Calculated properties

r²SCAN gives ScAsS (space group P4/nmm) a states at the Fermi level per eV per atom of its element (Sc 3d) of 0.034, a states at the Fermi level per eV per atom of its element (As 4s) of 0.037, a states at the Fermi level per eV per atom of its element (As 4p) of 0.14 and a states at the Fermi level per eV per atom of its element (S 3p) of 0.011.